EAM (force field) gives trigonal Ni$_3$CuAl$_2$ [P3m1, trigonal] (remark: doubtful: it relaxed to a cell whose proportions differ from the given one's by over 8%) a stiffness matrix element C44 of 22.84 GPa, a Poisson's ratio (Voigt–Reuss–Hill average) of 0.302, a polycrystalline longitudinal sound velocity of 4.039 km s⁻¹, an aggregate shear-wave velocity V$_S$ of 2.150 km s⁻¹ and a Debye characteristic temperature from elastic data of 305.9 K. PET-OMat-S (machine-learned potential) predicts that trigonal Nb$_3$CrAl$_2$B$_2$ [P3m1, trigonal] (constrained to the Nb$_3$CrAl$_2$C$_2$ lattice) has a stiffness matrix element C44 of 139.8 GPa, a Poisson's ratio (Voigt–Reuss–Hill average) of 0.258, a polycrystalline longitudinal sound velocity of 7.188 km s⁻¹, an aggregate shear-wave velocity V$_S$ of 4.104 km s⁻¹ and a Debye characteristic temperature from elastic data of 563.7 K. SevenNet-0 (machine-learned potential) predicts that tetragonal SmMn$_2$Ga$_2$ [I4/mmm, tetragonal] (remark: not the ground state) has a stiffness matrix element C44 of 31.59 GPa and a Poisson's ratio (Voigt–Reuss–Hill average) of 0.396. SevenNet-0 (machine-learned potential) predicts that tetragonal Sc$_4$BSb$_2$ [I4/mmm, tetragonal] has a stiffness matrix element C44 of 23.44 GPa and a Poisson's ratio (Voigt–Reuss–Hill average) of 0.326. Stillinger-Weber (force field) predicts that rhombohedral Cd$_3$Zn$_2$Se$_4$Te [R3m, rhombohedral] has a stiffness matrix element C44 of 24.52 GPa, a Poisson's ratio (Voigt–Reuss–Hill average) of 0.293, a polycrystalline longitudinal sound velocity of 4.099 km s⁻¹, an aggregate shear-wave velocity V$_S$ of 2.220 km s⁻¹ and a Debye characteristic temperature from elastic data of 246.9 K. PET-MAD-S 1.6 (machine-learned potential) gives rhombohedral LaTaP$_2$ [R$\bar{3}$m, rhombohedral] a stiffness matrix element C44 of 94.12 GPa, a Poisson's ratio (Voigt–Reuss–Hill average) of 0.254, a polycrystalline longitudinal sound velocity of 5.178 km s⁻¹, an aggregate shear-wave velocity V$_S$ of 2.974 km s⁻¹ and a Debye characteristic temperature from elastic data of 359.2 K. PET-OMat-S (machine-learned potential) gives trigonal Cd$_2$Hg$_4$Se$_3$Te$_3$ [P3m1, trigonal] a stiffness matrix element C44 of 12.45 GPa, a Poisson's ratio (Voigt–Reuss–Hill average) of 0.330, a polycrystalline longitudinal sound velocity of 2.862 km s⁻¹, an aggregate shear-wave velocity V$_S$ of 1.441 km s⁻¹ and a Debye characteristic temperature from elastic data of 149.1 K. SevenNet-0 (machine-learned potential) predicts that RuCoPt2Al6 [#156] has a stiffness matrix element C44 of 31.43 GPa, a Poisson's ratio (Voigt–Reuss–Hill average) of 0.379, a polycrystalline longitudinal sound velocity of 4.981 km s⁻¹, an aggregate shear-wave velocity V$_S$ of 2.196 km s⁻¹ and a Debye characteristic temperature from elastic data of 296.1 K. r²SCAN predicts that LaMnSiN [P4/nmm] (remark: doubtful) has a stiffness matrix element C44 of 81.18 GPa, an orbital moment m$_{orb}$ of the most strongly magnetic element of 0.015 μB, a Poisson's ratio (Voigt–Reuss–Hill average) of 0.257, a polycrystalline longitudinal sound velocity of 5.712 km s⁻¹, an aggregate shear-wave velocity V$_S$ of 3.269 km s⁻¹ and a Debye characteristic temperature from elastic data of 429.6 K. PET-OMat-S+D3(BJ) (machine-learned potential) gives rhombohedral Na$_2$PdBr$_6$ [R$\bar{3}$, rhombohedral] a stiffness matrix element C44 of 10.44 GPa and a Poisson's ratio (Voigt–Reuss–Hill average) of 0.297. PET-MAD-S 1.6 (machine-learned potential) predicts that trigonal Ga$_6$NP$_4$As [P3m1, trigonal] has a stiffness matrix element C44 of 44.72 GPa, a Poisson's ratio (Voigt–Reuss–Hill average) of 0.257, a Vickers hardness (empirical model) of 7.516 GPa, a polycrystalline longitudinal sound velocity of 5.764 km s⁻¹, an aggregate shear-wave velocity V$_S$ of 3.297 km s⁻¹ and a Debye characteristic temperature from elastic data of 408.2 K. SevenNet-0 (machine-learned potential) gives hexagonal Nb$_5$Sn$_3$C [P6$_3$/mcm, hexagonal] a stiffness matrix element C44 of 37.88 GPa, a Poisson's ratio (Voigt–Reuss–Hill average) of 0.414, a polycrystalline longitudinal sound velocity of 4.261 km s⁻¹, an aggregate shear-wave velocity V$_S$ of 1.629 km s⁻¹ and a Debye characteristic temperature from elastic data of 209.8 K. SevenNet-l3i5 (machine-learned potential) gives Co2Cu7 [P-31m] a stiffness matrix element C44 of 46.87 GPa, a Poisson's ratio (Voigt–Reuss–Hill average) of 0.377, a polycrystalline longitudinal sound velocity of 5.378 km s⁻¹, an aggregate shear-wave velocity V$_S$ of 2.390 km s⁻¹ and a Debye characteristic temperature from elastic data of 355.7 K. PET-MAD-S 1.6 (machine-learned potential) gives tetragonal TiNb$_4$ [I4/m, tetragonal] a stiffness matrix element C44 of 16.98 GPa, a Poisson's ratio (Voigt–Reuss–Hill average) of 0.418, a polycrystalline longitudinal sound velocity of 4.377 km s⁻¹, an aggregate shear-wave velocity V$_S$ of 1.644 km s⁻¹ and a Debye characteristic temperature from elastic data of 211.8 K. GGA-PBEsol predicts that hexagonal LuVN$_2$ [P6$_3$/mmc, hexagonal] (constrained to the LuNbN$_2$ lattice) has a stiffness matrix element C44 of 112.1 GPa, a Poisson's ratio (Voigt–Reuss–Hill average) of 0.192, a polycrystalline longitudinal sound velocity of 6.003 km s⁻¹, an aggregate shear-wave velocity V$_S$ of 3.707 km s⁻¹ and a Debye characteristic temperature from elastic data of 540.4 K. MACE-MPA-0 (machine-learned potential) predicts that SrPbLa2CoTe2O12 [R3, rhombohedral] has a stiffness matrix element C44 of 41.57 GPa, a Poisson's ratio (Voigt–Reuss–Hill average) of 0.320, a polycrystalline longitudinal sound velocity of 4.745 km s⁻¹, an aggregate shear-wave velocity V$_S$ of 2.442 km s⁻¹ and a Debye characteristic temperature from elastic data of 340.4 K.